Simulation summary

[r2SCAN+rVV10] clean GaSb(110), reaction Zn (adatom) + Ga (top layer) → Zn (top layer) + Ga (adatom) (incorporation of an adatom), 1.58 nm² cell (remark: includes a rearrangement of the surface): net Bader charge of the Zn adatom = 0.18 e